At the HISS level, a regular Si–Si bond carrying 2 additional F atoms, near the SiO2/Si-strained Si0.75Ge0.25(001) interface (1.5 Å into the Si0.75Ge0.25 from interface 1) (remark: one site in one model; a metastable level in HSE06; includes a wider rearrangement of the stack; the same calculation in HSE06 missed its lab check) shows a transition level above valence band of Si0.75Ge0.25 (+2/+1) of 0.10 eV.
According to HISS, a Si vacancy with added H near the interface of pseudomorphic Si0.75Ge0.25 on Si(001) (3.4 Å into the Si from interface 1) (remark: one site in one model; one charge is only metastable; the same calculation in HSE06 missed its lab check) has a transition level above valence band of Si0.75Ge0.25 (+1/0) of -0.01 eV and a transition level above valence band of Si0.75Ge0.25 (-1/-2) of 1.13 eV.